First-principles data

At the r2SCAN+U level, FeCdF₄ (I4/mcm) shows a largest atomic magnetic moment of 3.48 Bohr magnetons, a saturation magnetisation μ_0M_s of 0.00 T and a magnetic energy difference ΔE = E_other − E_FM (lowest-energy other order) of -2.6 meV per magnetic atom.